With DFT-r2SCAN, we obtain for an O atom (neighbours Ga at 1.86 Å (which has 4 O), In at 2.12 Å (5 O), In at 2.13 Å (3 O); 2.79 Å from the defect) at an O vacancy holding one H (charge 0; as H on metal; the missing O was bonded to 2 In, 1 Ga and 1 Zn; nearest metals Ga at 1.8 Å, Zn at 1.8 Å, In at 2.3 Å, In at 3.5 Å and In at 3.6 Å) in amorphous InGaZnO$_4$ cooled from the melt at 270 K/ps (remark: a learned potential made the glass; this form is never the stable one in HSE06) a spin-up minus spin-down s-electron count in the atomic PAW sphere of 0.004 electrons and a p component of the local spin magnetization in the PAW sphere of 0.049 electrons.